Computed values

monoclinic ordered Hf₀.₅Zr₀.₅O₂ (space group Pc), C substitutional on O, polar orthorhombic phase, Hf and Zr in alternate (001) planes, charge +1, spin 1/2, on the O site with 2 Hf and 2 Zr at a mean 2.19 Å, about C1 symmetry, nucleus: Hf with 6 O at 2.06 to 2.25 Å and 1 C at 2.36 Å, 2.36 Å from the atom with the most spin | PBEsol on HSE06 geometries (remark: this charge is never the stable one; the isotropic part lacks core polarization) | isotropic hyperfine coupling constant of ¹⁷⁷Hf 70.8 MHz | ¹⁷⁷Hf anisotropic hyperfine parameter b (A∥ = a + 2b) 7.39 MHz
monoclinic HfO₂ (space group P2₁/c), missing O atom next to an In substitutional on Hf, charge +2, spin 1/2, on the O site with 3 Hf at a mean 2.08 Å, about C1 symmetry, nucleus: Hf with 7 O at 2.06 to 2.24 Å, 3.38 Å from the atom with the most spin | PBEsol on HSE06 geometries (remark: the isotropic part lacks core polarization) | isotropic hyperfine coupling constant of ¹⁷⁷Hf -2.53 MHz | ¹⁷⁷Hf anisotropic hyperfine parameter b (A∥ = a + 2b) -0.11 MHz
hafnon (HfSiO₄), missing Si atom, charge -3, spin 1/2, about Cs symmetry, nucleus: Hf with 8 O at 1.97 to 2.42 Å, 2.13 Å from the atom with the most spin | r2SCAN on HSE06 geometries (remark: this charge is never the stable one; the isotropic part lacks core polarization) | isotropic hyperfine coupling constant of ¹⁷⁷Hf 0.64 MHz | ¹⁷⁷Hf anisotropic hyperfine parameter b (A∥ = a + 2b) 1.40 MHz